Calculated properties

When 2H-phase MoS₂ (P63/mmc) with 2% Ti-for-Mo substitution (dopant concentration 3.7×10²⁰ cm⁻³) (bulk layered structure, periodically repeated neutral impurities, r2SCAN+rVV10 lattice of the pure host, spin-orbit coupling not included) is calculated with TASK on r²SCAN+rVV10 geometries (remark: not checked against measurements; its carriers just fill a band of the ordered array, and might be free in a random alloy), the energy of the conduction valley at K relative to the valley between Γ and K (undoped host) is -0.072 eV and the change on doping in the energy of the conduction valley at K relative to the valley between Γ and K is 0.003 eV.

We ran TASK on r²SCAN+rVV10 geometries on 2H-phase MoS₂ (P63/mmc) with 2.08% I-for-S substitution (dopant concentration 7.7×10²⁰ cm⁻³) (bulk layered structure, periodically repeated neutral impurities, r2SCAN+rVV10 lattice of the pure host, spin-orbit coupling not included) (remark: not checked against measurements; its carriers are neither clearly free nor bound) and found that its energy of the conduction valley at K relative to the valley between Γ and K (undoped host) is -0.072 eV.